Simulation summary

compound  case  theory  remark  result
near-interface V_O at Si(001)/SiO2, interface model 3  4.2 Å into the amorphous SiO2 from interface 1, at a site bonded to 2 Si  HISS  one site in one model; one charge is only metastable; the same calculation in HSE06 missed its lab check  defect level (+2/+1) above E_V of silicon -0.46 eV; defect level (+2/0) above E_V of silicon -1.52 eV; defect level (+1/0) above E_V of silicon -2.59 eV
H_i near the interfaces of the HfO2/SiO2/Si(110) stack  3.4 Å into the Si from interface 1, the upper (110) face of Si against SiO2, bonded to 2 Si at charge +1, bonded to 1 Si at charge -1  TASK  one site in one model; its depth differs with its charge; the same calculation in HSE06 missed its lab check  defect level (+1/-1) above E_V of silicon 0.70 eV